Computed values

| Formula | Case | Method | Remark | Total Bader charge of the molecule [e] | Internuclear distance of the longest bond in the molecule [angstrom] | Δr_max of the host atoms [angstrom] | Glass strain energy [eV] |
|---|---|---|---|---|---|---|---|
| porous organosilicate glass (SiCOH) with a CH3:Si ratio of 2:3 (Si27C18O45H54 model) | one NH3 molecule, guest stationary in the most stable position of one cell, its centre 2.77 Å from the nearest atom of the empty glass, nearest guest–host pair H–O at 2.31 Å | r2SCAN+rVV10 | the glass is a bond-switching model | 0.00 | 1.020 | 0.14 | 0.02 |